According to RPBE, a (100) slab of ordered Ba1.5Sr0.5Ge (space group P21/m) (remark: on (100), N next to Ba, H to Ge) has an energy of NH3's fragments side by side in RPBE of -0.95 eV.
According to RPBE, a (010) slab of TiWMnCo3Ge3 (space group Pmn21) (remark: on (010), next to Co and Mn) has an energy of NH3's fragments side by side in RPBE of -1.02 eV.